First-principles data

| compound | space group | method | result |
|---|---|---|---|
| NiGaSi | P4/nmm | DFT-r2SCAN | field gradient Vzz (Ni) -0.42 ×10²¹ V/m²; field gradient's asymmetry (Ni) 0.00; quadrupole coupling size (Ni) 1.63 MHz; highest NQR line (Ni) 0.813 MHz; field gradient Vzz (Ga) -0.15 ×10²¹ V/m²; field gradient's asymmetry (Ga) 0.00 |
| Cu2MgO4 | R3m | DFT-r2SCAN | shear modulus 55.5 GPa; Young's modulus 150 GPa; Poisson ratio 0.35; density 5.07 g/cm³; hydrostatic bulk modulus 170 GPa; universal anisotropy index 0.79 |
| Sc₂Se | Pnma | DFT-r2SCAN | net moment 0.09 μB/atom |
| La₄YS₅ | I4/m | DFT-r2SCAN | states at the Fermi level per eV per atom of its element (La 5d) 0.82; states at the Fermi level per eV per atom of its element (La 4f) 0.21; states at the Fermi level per eV per atom of its element (Y 4d) 0.77; states at the Fermi level per eV per atom of its element (S 3p) 0.065 |
| C18H12Br2F4N2 | P-1 | r2SCAN+rVV10 | calculated band gap 3.44 eV |
| C₁₆H₁₉NO₄ | P2₁ | r2SCAN+rVV10 | field gradient Vzz (N) -10.8 ×10²¹ V/m²; field gradient's asymmetry (N) 0.73; quadrupole coupling size (N) 5.34 MHz; highest NQR line (N) 4.98 MHz |
| SrY₄Te₆ | Cmcm | r2SCAN+rVV10 | field gradient Vzz (Sr) 5.33 ×10²¹ V/m²; field gradient's asymmetry (Sr) 0.42; quadrupole coupling size (Sr) 39.3 MHz; highest NQR line (Sr) 6.46 MHz |
| Rb₃NaCe₂Se₆ | C2/m | r2SCAN+rVV10 shifted to the HSE06 gap | refractive index at 589 nm (perpendicular to the ab plane) 2.54; refractive index at 589 nm (along a) 3.18; refractive index at 589 nm (along b) 3.19 |